With r²SCAN, we obtain for Ti8Mo3N12 [#12] a magnetic moment per atom of 0.0 μB per atom. Calculations on BaLaMgFeO5 [P4mm] with HSE06 yield a magnetic moment per atom of 0.0 μB per atom. Calculations on GdHf3Ti7PO24 [#1] with r²SCAN (remark: the magnetic order is undecided) yield a magnetic moment per atom of 0.2 μB per atom. Calculations on CoCdGe [#129] with r²SCAN yield a magnetic moment per atom of 0.2 μB per atom. Calculations on V2O5 [#85] with r²SCAN yield a magnetic moment per atom of 0.0 μB per atom. With r²SCAN, we obtain for Pb4TiIr3O14 [#166] a magnetic moment per atom of 0.0 μB per atom. Calculations on CoNiSi [#62] with r²SCAN (remark: the magnetic order is undecided) yield a magnetic moment per atom of 0.4 μB per atom. With r²SCAN, we obtain for Sc6Hf2N7 [#164] a magnetic moment per atom of 0.0 μB per atom. Calculations on K2Zn7Sn2As8 [#137] with r2SCAN+rVV10 yield a magnetic moment per atom of 0.0 μB per atom. Calculations on RbK2NaMg6Sn2O12 [#63] with r2SCAN+rVV10 yield a magnetic moment per atom of 0.0 μB per atom. Calculations on TaW3 [#223] with r²SCAN yield a magnetic moment per atom of 0.0 μB per atom. Calculations on Hf12Re5Os4Ag5 [P4/m] with r²SCAN yield a magnetic moment per atom of 0.0 μB per atom. With r²SCAN, we obtain for Li7CaCo10Al12 [#38] (remark: the magnetic order is undecided) a magnetic moment per atom of 0.0 μB per atom. With LDA, we obtain for IrPd11Au4Sn13Sb3 [#156] a magnetic moment per atom of 0.0 μB per atom. With r²SCAN, we obtain for Y4Hf5N10 [#12] a magnetic moment per atom of 0.0 μB per atom. Calculations on KPdVO4 [#85] with r2SCAN+rVV10 yield a magnetic moment per atom of 0.0 μB per atom.